Calculated properties

Al3Cu3SiSe8 (P-4); PBEsol; volume: 22.0 Å³ per atom
MgCaSi2P4 (I-4); PBEsol; volume: 20.5 Å³ per atom
VSe2 (Cmce); rVV10; volume: 21.0 Å³ per atom
Ti2In2O7 (C2/m); MACE-MPA-0 (machine-learned potential); volume: 14.2 Å³ per atom
Bi2Zr6SbO6 (Fmmm); MACE-MPA-0 (machine-learned potential); volume: 16.2 Å³ per atom
ordered Sr0.5Ca1.5Ge (Pmc21); PET-OMat-S (machine-learned potential); volume: 29.7 Å³ per atom
Zn2Rh3Mo (P4/mmm); PET-OMAD-S (machine-learned potential); volume: 13.5 Å³ per atom
Cu3PtZn (C2/c); PET-OMAD-S (machine-learned potential); volume: 12.5 Å³ per atom
Sn2In4Ag2AuCu3 (Fmm2); PET-OMAD-S (machine-learned potential); volume: 20.3 Å³ per atom
AlGa4Sc3As8 (Pm); PBEsol; volume: 24.8 Å³ per atom
GaAl4Zn3 (R-3m); HISS; volume: 15.8 Å³ per atom
KBr3 (P-1); PET-OMat-S+D3(BJ) (machine-learned potential); volume: 35.9 Å³ per atom